Task: estimate the scalar-relativistic r2SCAN result for an isolated pair of neutral He and Te atoms (lowest electronic state found).
Answer: E_HOMO at R = 0.1 Å -8.25 eV, E_HOMO at R = 0.125 Å -8.22 eV, E_HOMO at R = 0.15 Å -8.20 eV, E_HOMO at R = 0.2 Å -8.05 eV, E_HOMO at R = 0.25 Å -7.71 eV and E_HOMO at R = 0.3 Å -7.57 eV

Task: estimate the LAK + Landauer transport result for an interstitial carbon impurity at the 61.9° asymmetrical (1 5̄ 5)/(7̄ 1̄ 1) boundary (Σ = 17) in CoSi₂ (fluorite structure) (site at rank 56 of 107 in descending stability according to a machine-learned interatomic potential, solute atoms per area 0.99 nm⁻²) (remark: the same calculation in r2SCAN missed its lab check on pure metals' clean boundaries; may depend on the cell's size; may not be converged).
Answer: excess specific resistance relative to the clean boundary 0.1 fΩ m², specific resistance 3.19 fΩ m², average reflection probability R for electrons incident from the (1 5̄ 5) grain 71.8 %, average reflection probability R for electrons incident from the (7̄ 1̄ 1) grain 71.4 % and Landauer conductance per unit cross-sectional area 0.2244 ×10¹⁵ S/m²

Task: estimate the ωB97X-D3(BJ) result for gaseous GeH(NH2)⁺ (doublet, cation of: amidohydridogermanium).
Answer: ZPE 0.874 eV, minimum harmonic frequency ω_min 432 cm-1 and highest harmonic frequency 3652 cm-1

Q: What does r2SCAN+rVV10 give for rock-salt MgO with 2 Be for Mg in 16 formula units (one quasi-random cell, (111) film at +1% biaxial strain, space group P1) (remark: not checked against measurements)?
A: The fraction of O character at the top of the valence band is 0.97, the proportion of the conduction band edge derived from oxygen states is 0.50, the proportion of the conduction band edge derived from magnesium states is 0.40 and the proportion of the conduction band edge derived from beryllium states is 0.10.

Task: estimate the harmonic transition-state theory on RPBE//rev-vdW-DF2 result for Mo(NH)I* decomposition to Mo(NH)* + I* over Mo/N-terminated β-Mo₂N(001) (remark: the program warned about an electronic state).
Answer: log10 of the rate constant of the forward reaction in s⁻¹ at 200 °C 7.0, log10 of the rate constant of the forward reaction in s⁻¹ at 300 °C 8.0, log10 of the rate constant of the forward reaction in s⁻¹ at 400 °C 8.7 and base-10 logarithm of the per-site reverse rate constant in s⁻¹ at 300 °C and unit coverages 11.7

Q: What does r2SCAN+rVV10 give for the reaction O-H* + HfCpCl3 → O-Hf(C5H5)Cl2* + HCl (HfCpCl3 = trichloro(cyclopentadienyl)hafnium) on hydroxylated monoclinic ZrO₂(1̄11) facet bearing 4.5 bridging OH groups per square nanometer (1.33 nm² of surface per supercell) (remark: an unconfirmed saddle)?
A: The net Bader charge of the reacting O atom at the TS is -1.31 e, the net Bader charge of the reacting H atom at the TS is 0.62 e, the net Bader charge of the reacting Hf atom at the TS is 2.42 e and the net Bader charge of the reacting Cl atom at the TS is -0.76 e.

Task: estimate the r2SCAN result for an O atom (bonded to 2 In, 1 Ga and 1 Zn; 3.89 Å from the defect) at an O vacancy holding one H (charge +1; as H on metal; the missing O was bonded to 1 Ga and 2 Zn; nearest metals Zn at 1.9 Å, Ga at 1.9 Å, Zn at 2.3 Å, Zn at 3.5 Å and In at 3.6 Å) in non-crystalline In–Ga–Zn oxide with [In]:[Ga]:[Zn] = 1:1:4 (remark: such values missed their lab check; a learned potential made the glass).
Answer: ¹⁷O quadrupolar coupling constant C_Q 3.81 MHz and asymmetry parameter η of the electric field gradient tensor 0.43

Q: What does HSE06 give for interstitial Si in cubic BAs in F-43m (remark: a lower state may be missing; this method missed its lab check)?
A: The highest thermodynamically stable charge state is 2 e and the lowest stable charge state is -1 e.

Task: estimate the DD-PBE0 result for self-trapped holes (peroxide, charge state +2) in amorphous In-Zn-O (In:Zn = 5:1) (on atoms within a few Å of an O site at the top of the valence band, originally bonded to Zn at 1.97 Å, Zn at 1.98 Å, In at 2.18 Å, Zn at 2.19 Å, In at 2.61 Å) (remark: a learned potential made the glass; not checked against measurements, and a related check on crystals missed; one site in one model).
Answer: charge-state transition level (2+/0) under the CBM 1.20 eV and charge-state transition level (2+/0) referenced to the VBM 1.21 eV

Q: What does optB88-vdW//rev-vdW-DF2 give for CHC(ads) on W(110) (slab area 1.14 × 10⁻¹⁴ cm² per cell)?
A: The average formation energy per adsorbed species at 6.1 per square nanometre, relative to CH₄ and H₂ in the gas phase is 1.13 eV and the average formation energy per adsorbed species at 7.0 per square nanometre, relative to CH₄ and H₂ in the gas phase is 1.22 eV.

Task: estimate the optB88-vdW//rev-vdW-DF2 result for CH₃C(O)CC(CH₃)O* → CH₃C(O)CC(CH₂)O* + H* on Mo(110) (remark: not checked against measurements).
Answer: ΔE of reaction with adsorbates at infinite separation -0.15 eV

Q: What does r2SCAN+rVV10 give for the reaction Si3H8(g) + H* → SiH3* + Si2H6(g) (exchange with a surface group; the molecule's Si atom gives one of its own H atoms to the leaving group, and takes the surface's) at a surface Si atom on H-covered Si(110) (1.25 nm² cell)?
A: The bond distance of the new Si-Si bond in the product state is 2.35 Å and the d_Si-H (new bond, final state) is 1.48 Å.

Q: What does RPBE//rev-vdW-DF2 give for C₂H₄ adsorbed on CH-precovered Ru(0001) with 9.8 CH per nm² (slab area 1.02 × 10⁻¹⁴ cm² per cell) (remark: the same calculation in rev-vdW-DF2 missed its lab check on clean surfaces)?
A: The binding energy to the surface (negative if bound) is 0.01 eV and the E_ads − E_ads(clean surface), positive if weaker is 0.54 eV.

Task: estimate the r2SCAN+rVV10 result for isolated Cu atom on a suspended pristine 1T-PtSe₂ monolayer (relaxed adsorption geometry) (remark: the spin state depends on the k-mesh).
Answer: atomic moment of copper by Hirshfeld analysis 0.08 Bohr magnetons and net spin magnetization 1 Bohr magnetons

Task: estimate the B2GP-PLYP-D3(BJ)//ωB97X-D3(BJ) result for the gas-phase dissociative ionization e⁻ + SnH3Et → SnH3 + C2H5⁺ + 2 e⁻ (remark: not checked against measurements).
Answer: thermochemical reaction threshold ΔE(0 K) 10.81 eV

Q: What does r2SCAN+rVV10 give for the reaction Ga* + 3 F* + 2 Hacac(g) → Ga vacancy + GaF(acac)2(g) + 2 HF(g) at a top Ga atom (originally bonded to 5 F) on fivefold site on the (011̄2) surface of GaF₃ (periodic surface cell, 2.01 nm² in area) (remark: this method missed its lab check on which materials etch)?
A: The overall reaction energy per removed atom is 3.63 eV.